{"compound": "SrTm2O4", "space_group": "Pnma", "method": "r2SCAN+rVV10", "shear modulus [GPa]": 79, "Young's modulus [GPa]": 198}
{"compound": "In5P3Te3", "space_group": "Pmm2", "method": "HSE06", "magnetic moment [μB per atom]": 0.00}
{"compound": "Rh6SnSb", "space_group": "Fm-3m", "method": "r2SCAN", "calculated band gap [eV]": 0.00}
{"compound": "ordered Cu2Hg0.125Zn0.875GeS4", "space_group": "P-42m", "method": "r2SCANh", "volume [Å³ per atom]": 18.7}
{"compound": "EuPd2Si2", "space_group": "I4/mmm", "method": "r2SCAN", "elongation of the equilibrium shape": 1, "flatness of the equilibrium shape": 1.13, "share of the equilibrium shape on its main form of face [%]": 44, "mean surface energy of the equilibrium shape [J/m²]": 1.19, "formation energy of a 5 nm particle [eV per atom]": -0.683, "sphericity of the equilibrium shape": 0.94}
{"compound": "BiRhSe(1 0 0)", "space_group": "P2_13", "method": "r2SCAN", "remark": "on (100), next to Bi and Rh", "barrier to splitting adsorbed H2 in r2SCAN [eV]": 1.23, "barrier to splitting gaseous H2 in r2SCAN [eV]": 0.769, "energy of H2's fragments side by side in r2SCAN [eV]": -0.09, "transition-state energy for splitting H2 in r2SCAN [eV]": 0.77}
{"compound": "DyPt2In", "space_group": "P6_3/mmc", "method": "PBEsol", "formation energy [eV per atom]": -0.96}
{"compound": "KNb3O8", "space_group": "Cmcm", "method": "HSE06", "formation energy [eV per atom]": -2.72}
{"compound": "Sb4SeS2(10-17)", "space_group": "R-3m", "method": "optB88-vdW", "surface energy [J/m²]": 0.49}
{"compound": "LaC2IO6(2 2 -1)", "space_group": "C2/c", "method": "r2SCAN+rVV10", "surface energy [J/m²]": 0.53}
{"compound": "CdAl2Sb2Te", "space_group": "P3m1", "method": "r2SCAN", "electronic permittivity by r2SCAN": 9.40}
{"compound": "Pt2In3", "space_group": "P-3m1", "method": "r2SCAN", "bulk modulus [GPa]": 128}
{"compound": "Sr2MgAl3", "space_group": "Cm", "method": "r2SCAN", "density [g/cm³]": 2.89, "energy above competing phases [meV/atom]": 28, "cohesive energy [eV/atom]": 2.90, "states at Fermi level [per eV per atom]": 0.43}
{"compound": "Bi2MoO6", "space_group": "Aea2", "system": "P_i defect", "method": "the study of a defect (r2SCAN, against HSE06's band edges, with one trapped carrier's self-interaction removed)", "defect's formation energy in mid-gap, under the growth that favours it [eV]": -0.65, "interstitial's formation energy in mid-gap, from its element [eV]": -3.81}
{"compound": "BaMg26Se27(1 0 0)", "space_group": "Fm-3m", "method": "r2SCAN", "surface energy [J/m²]": 0.34}
{"compound": "Ta3AlC2 MAX phase", "method": "r2SCAN", "shear modulus [GPa]": 171, "Young's modulus [GPa]": 413}
{"compound": "La2Ni2Cd", "space_group": "Cmmm", "method": "r2SCAN", "shear modulus [GPa]": 21, "Young's modulus [GPa]": 57}
{"compound": "Ni5ZrO4(BO3)2", "space_group": "Pmc2_1", "method": "r2SCAN+U+rVV10", "remark": "the magnetic order is undecided", "magnetic moment [μB per atom]": 0.11}
{"compound": "CaInBr3", "space_group": "Cmcm", "method": "HSE06", "calculated least direct gap [eV]": 4.12}
{"compound": "PbCd12Zn3Se16", "space_group": "I-43m", "method": "r2SCAN+rVV10", "formation energy [eV per atom]": -0.71}
{"compound": "SmRhH3", "space_group": "Cmcm", "method": "r2SCAN", "density [g/cm³]": 8.03, "energy above competing phases [meV/atom]": -45, "states at Fermi level [per eV per atom]": 0.11}
{"compound": "Bi4MgO9", "space_group": "P2/c", "method": "r2SCAN", "volume [Å³ per atom]": 14.2}
{"compound": "ZrCoBC", "space_group": "P4/nmm", "method": "r2SCAN", "remark": "the magnetic order is undecided", "magnetic moment [μB per atom]": 0.03}
{"compound": "8H-SiC", "space_group": "P6_3mc", "system": "Ni_i defect", "method": "the study of a defect in DD-RSH-CAM (with r2SCAN's lattice and size correction)", "defect's donor level by DD-RSH-CAM, below the conduction-band bottom [eV]": 1.11, "defect's deepest level by DD-RSH-CAM, from the nearer band edge [eV]": 1.11}